First-principles data

Crystal	Symmetry	Method	Result
CsInSnBr4	I4mm	r2SCAN+rVV10 shifted to the HSE06 gap	theoretical blueshift of the absorption onset from the bandgap 0.01 eV; direct absorption onset at α = 10 μm⁻¹ 2.33 eV; optical absorption coefficient for vertical transitions at a wavelength of 589 nm 9.6 per μm; theoretical maximum power conversion efficiency of a 0.5 μm thick solar cell from direct absorption 29.5 %
C$_{2}$H$_{8}$Br$_{2}$N$_{2}$Zn	Ima2	r2SCAN+rVV10	E_above_hull 73 meV atom⁻¹; E$_{coh}$ 3.67 eV atom⁻¹; ρ$_{calc}$ 2.84 g/cc
LaGdNi$_{4}$In$_{2}$	Pmm2	r²SCAN	electron occupation of the 4f subshell per gadolinium atom 7.1; occupied Gd 4f band center relative to the Fermi level -5.22 eV; electron occupation of the 3d subshell per nickel atom 8.9; occupied Ni 3d band center relative to the Fermi level -1.82 eV; electron occupation of the 5s subshell per indium atom 1.2; occupied In 5s band center relative to the Fermi level -5.99 eV
Na$_{2}$NpO$_{3}$	C2/m	r2SCAN+U	average Bader charge of Na 0.87 e; average Bader charge of Np 2.40 e; average Bader charge of O -1.38 e
CaZr$_{2}$Ir$_{2}$	I4/mmm	r²SCAN	unscreened Drude plasma energy 3.84 eV; lowest principal unscreened plasma frequency 3.31 eV; first (lowest) plasmon energy 13.20 eV; solar absorptance of an opaque sample 52 %; visible light transmission (VLT) through a 10 nm film 33 %; spectral width of the hyperbolic regime 0.00 eV
Cu14ZnSi	Amm2	r²SCAN	nearest-neighbour Cu–Cu distance 2.50 Å; nearest-neighbour bond length d(Cu–Si) 2.52 Å; nearest-neighbour bond length d(Cu–Zn) 2.52 Å
SrAuF$_{4}$	I4/mcm	HSE	theoretical minimum direct energy gap 3.11 eV; theoretical E$_{g}$ (with SOC) 2.95 eV
Hf$_{5}$Mn$_{4}$Cu	P4/mmm	r2SCAN + spin-orbit coupling	MCA constant 11.1 MJ/m³; magnetic anisotropy energy (MAE) 5.8 meV per magnetic atom
CaLa$_{2}$Au$_{3}$	Cmmm	r²SCAN	incompressibility 62 GPa
Ta2Cr3B4	P21/c	r²SCAN	single-crystal elastic constant C11 582 GPa; single-crystal elastic constant C12 191 GPa; single-crystal elastic constant C13 161 GPa; single-crystal elastic constant C22 589 GPa; single-crystal elastic constant C23 152 GPa; single-crystal elastic constant C33 596 GPa
L12 Fe$_{3}$Ge	-	r²SCAN	bare plasma frequency ω$_{pl}$ 5.43 eV; Fermi-surface rms average of v$_{F}$ 6.46 ×10⁵ m/s; product of resistivity and mean free path 11.7 ×10⁻¹⁶ Ω m²; transport spin polarization P$_{t}$ 85 %
Cs$_{3}$Mo$_{2}$Br$_{9}$	P6$_{3}$/mmc	r2SCAN+U+rVV10	m*$_{DOS}$ (electrons) 4.0 m₀; effective density of states in the conduction band at 300 K 2e+20 per cm³; ΔE to next CB (same spin) 0.00 eV; m$_{h}$* 5.8 m₀; m*$_{DOS}$,h 7.3 m₀; effective valence band density of states (300 K) 4.9e+20 per cm³